We ran r²SCAN+U shifted to the HSE06 gap on B2 F8 V1 (No. 15) and found that its n(0) is 1.33, its clamped-ion dielectric permittivity ε(∞) is 1.76, its n at 589 nm is 1.33, its birefringence in the long-wavelength limit is 0.001, its refractive-index anisotropy at 589 nm is 0.001 and its ν_d is 120. When FrOH·H2O (Cmc21) is calculated with r²SCAN shifted to the HSE06 gap, the n(0) is 1.61, the clamped-ion dielectric permittivity ε(∞) is 2.59, the n at 589 nm is 1.62, the birefringence in the long-wavelength limit is 0.031, the refractive-index anisotropy at 589 nm is 0.033 and the ν_d is 59.